Computed values

compound	symmetry	system	method	remark	result
YScCu	P4/nmm	-	HSE06	-	D(E) averaged from about 0.2 eV below to about 0.2 eV above EF 0.891 states/eV per atom
Sc₂HfIr₃ (110)	P4/mmm	8.8 Å thin film	TM	doubtful	D(E) averaged from about 0.2 eV below to about 0.2 eV above EF 0.720 states/eV per atom
K₄PdAs₂	R3̄m	-	WC	-	D(E) averaged from about 0.2 eV below to about 0.2 eV above EF 0.812 states/eV per atom
V₅Pd (100)	C2/m	13.3 Å thin film	HSE06	-	D(E) averaged from about 0.2 eV below to about 0.2 eV above EF 0.574 states/eV per atom
TaNb₂Mo₃ (010)	Amm2	4.8 Å thin film	PBEsol	-	D(E) averaged from about 0.2 eV below to about 0.2 eV above EF 0.953 states/eV per atom
Ti₂TaNbC₄ (110)	P4mm	8.8 Å thin film	r2SCAN+SOC	-	D(E) averaged from about 0.2 eV below to about 0.2 eV above EF 0.201 states/eV per atom
MgRh₂In (110)	Fm3̄m	4.4 Å thin film	PBEsol	doubtful	D(E) averaged from about 0.2 eV below to about 0.2 eV above EF 1.349 states/eV per atom
TaCo₆Si₆ (101̄1)	P6/mmm	10.9 Å thin film	HISS	-	D(E) averaged from about 0.2 eV below to about 0.2 eV above EF 0.281 states/eV per atom
Pt5Cu7	C2/m	(010) surface, 12.1 Å film	BEEF-vdW	-	D(E) averaged from about 0.2 eV below to about 0.2 eV above EF 0.599 states/eV per atom
TaAl	I4₁/amd	-	HSE06	-	D(E) averaged from about 0.2 eV below to about 0.2 eV above EF 0.437 states/eV per atom; Fermi-surface average of vF 6.222 10⁵ m/s
HfCuZn	P-6m2	-	PBEsol	-	D(E) averaged from about 0.2 eV below to about 0.2 eV above EF 0.668 states/eV per atom; Fermi-surface average of vF 4.622 10⁵ m/s
Rh7Co2	P-31m	-	r2SCAN	not the ground state	D(E) averaged from about 0.2 eV below to about 0.2 eV above EF 1.216 states/eV per atom; degree of spin polarisation around EF -6.25 %; maximum site-projected spin moment 2.253 μB
Zr₃RhNi₂Ga₃	P6̄2m	-	HSE06	-	D(E) averaged from about 0.2 eV below to about 0.2 eV above EF 0.354 states/eV per atom
NbW4Mo	Amm2	(110) surface, 7.8 Å film	r2SCAN	-	D(E) averaged from about 0.2 eV below to about 0.2 eV above EF 0.755 states/eV per atom
HgSnBi2	Fm-3m	(110) surface, 8.1 Å film	r2SCAN+SOC	doubtful	D(E) averaged from about 0.2 eV below to about 0.2 eV above EF 0.593 states/eV per atom
Nb₃W₄Mo	P4mm	-	HSEsol	-	D(E) averaged from about 0.2 eV below to about 0.2 eV above EF 0.452 states/eV per atom